DFT-r2SCAN run on CdSn₃Se₄ (P4/mmm) finished: density of states within about 0.4 eV of the Fermi level = 0.093 states/eV per atom
DFT-PBEsol run on Zr2TaNb3N6 (Pm), P substituting for N (next to 3 Nb and 3 Zr), 1 in 12 (remark: doubtful: it relaxed to a cell whose proportions differ from the given one's by over 8%) finished: density of states within about 0.4 eV of the Fermi level = 0.345 states/eV per atom
DFT-HSE06 run on MoO4Zn, B on the Zn site in a sheet, sublattice concentration 1/6 (remark: doubtful) finished: electron affinity = 4.66 eV
DFT-PBEsol run on zinc-blende ScN (F-43m) finished: calculated band gap = 2.35 eV [lab value: ScN (Fm-3m): band gap 0.9 eV]
rVV10 run on LaHCl₂ (R3m), two-dimensional crystal, 1-layer finished: electron affinity = 3.61 eV
OFR2 run on Co₂Ni₂IrAl₅ (C2/m) finished: density of states within about 0.4 eV of the Fermi level = 0.485 states/eV per atom
HSE12 run on Hf3Cu6Ga5 (C2/m), neutral Ga vacancy (5-fold site), 28-atom cell finished: density of states within about 0.4 eV of the Fermi level = 0.311 states/eV per atom
HISS run on Cs₂RbMnO₄(100) (Imm2), 6.3 Å thick layer finished: ionization potential = 4.95 eV
DD-PBE0 run on hexagonal YGaO₃ (P6₃cm), Lu incorporated on the Y sublattice (LuY) (site 1 of 2), substituted fraction x = 1/6 finished: calculated widest gap near the Fermi level = 5.495 eV, calculated gap between filled and empty levels = 5.495 eV
PET-MAD-S 1.6 (machine-learned potential) run on Pt₃Sb₂ (Ibam) finished: volume = 19.4 Å³/atom
DFT-PBEsol run on Pt₃In₂Sb(010) (Cmcm), 7.1 Å thick layer finished: calculated band gap = 0.00 eV
DFT-PBEsol run on LaRhBN (P4/nmm), Y incorporated on the La sublattice (YLa), substituted fraction x = 1/8 finished: lattice constant a = 3.819 Å, lattice constant c = 7.436 Å, mean distance from the doped site to its 13 nearest neighbours = 2.871 Å, change in volume per atom = -1.173 %